First-principles data

* rhombohedral perovskite LaAlO3, O vacancy adjacent to Al-site Mg (V_O–Mg_Al), charge state +1: DFT-r2SCAN (remark: such values missed their lab check, which had only other elements) initial-state La 3d binding-energy shift from the perfect crystal (one atom 3.9 Å from the defect's centre) 0.23 eV